Calculated properties

Within GGA-PBE, zinc substituting for gold in monoclinic Fe2Ni2AuCu (Pm, No. 6) (25% Zn-doped) is found to have a unit-cell parameter a of 4.468 Å, a lattice parameter b of 2.614 Å, a cell parameter along the c axis of 6.412 Å, a mean distance between the dopant and its 12 nearest neighbours of 2.618 Å and a change in average atomic volume of -1.868 %.